LAK on r²SCAN geometries gives a Zn atom (bonded to 4 O at 1.91 to 2.03 Å) in amorphous In-Ga-Zn oxide (In:Ga:Zn = 2:2:1) (defect-free, quenched sample 4) (remark: such values missed their lab check; a learned potential made the glass) a quadrupole coupling C_Q of ⁶⁷Zn of -20.7 MHz.